Computed values

| crystal | symmetry | method | result |
|---|---|---|---|
| Sr3As2O | Pbam | r2SCAN+rVV10 | electron mass (along b) 0.30 m_e; electron mass (along c) 1.2 m_e; electron mass (along a) 2.4 m_e |
| V6SnSi | Pm-3 | r2SCAN | interband ε2 (0.5 eV) 74; interband ε2 (0.75 eV) 55; interband ε2 (1 eV) 51; interband ε2 (1.25 eV) 39; interband ε2 (1.5 eV) 29; interband ε2 (2 eV) 27 |
| orthorhombic Li₄Sr₂CaSb₄ | Immm | r2SCAN | nearest neighbours (Li–Li) 2.83 Å; nearest neighbours (Li–Sb) 2.85 Å; nearest neighbours (Ca–Sb) 3.27 Å; nearest neighbours (Li–Sr) 3.36 Å |
| orthorhombic Rb₂Pd₃US₆ | Fmmm | r2SCAN | mean Bader charge (Rb) 0.85 e; mean Bader charge (Pd) 0.28 e; mean Bader charge (U) 2.08 e; mean Bader charge (S) -0.77 e |
| triclinic C₂₄H₃₀Cl₄N₄O₂ | P-1 | r2SCAN+rVV10 | nearest neighbours (H–O) 0.98 Å; nearest neighbours (H–N) 1.05 Å; nearest neighbours (C–H) 1.08 Å; nearest neighbours (C–C) 1.38 Å; nearest neighbours (H–Cl) 1.92 Å |
| tetragonal MgCo₄B₄ | P4₂/nmc | r2SCAN | absorption of a small sphere in water (400 to 700 nm) 15 μm²/μm³; absorption of a small sphere in water (700 to 1350 nm) 4.2 μm²/μm³ |
| orthorhombic RbAuSe₂ | Cmcm | r2SCAN+rVV10 | mean electron mass 0.53 electron masses |
| monoclinic Ca₂PtSi₂ | C2/m | r2SCAN | elastic constant (C46) 14.7 GPa |
| monoclinic Zr₃NiSi₃ | C2/m | HSE06 | theoretical band gap 0.00 eV |
| Sr2CuSi3 | Fmmm | r2SCAN | elastic constant (C11) 173 GPa; elastic constant (C12) 23.8 GPa; elastic constant (C13) 32.4 GPa; elastic constant (C22) 111 GPa; elastic constant (C23) 22.2 GPa; elastic constant (C33) 175 GPa |
| hexagonal CaGe₂ | P6₃mc | r2SCAN | reflectance (450 nm) 50 %; reflectance (550 nm) 46 %; reflectance (633 nm) 45 %; reflectance (650 nm) 44 % |
| Cs3K2TcO6 | C2/m | r2SCAN | distance to the next valence band 0.00 eV |
| orthorhombic Hf₂TiN₃ | Immm | r2SCAN | net moment 0.00 μB per atom |
| monoclinic Pd₄BiSb | C2/m | r2SCAN | volume 17.9 Å³ per atom |
| tetragonal CaRuRhB₂ | I-4m2 | r2SCAN | field gradient Vzz (Ca) -4.19 ×10²¹ V/m²; field gradient's asymmetry (Ca) 0.00; quadrupole coupling size (Ca) 4.14 MHz; highest NQR line (Ca) 0.886 MHz; field gradient Vzz (Ru) 12.7 ×10²¹ V/m²; field gradient's asymmetry (Ru) 0.00 |
| monoclinic Fe₃Cl₈ | C2/m | r2SCAN+U+rVV10 | energy of formation -1.04 eV per atom |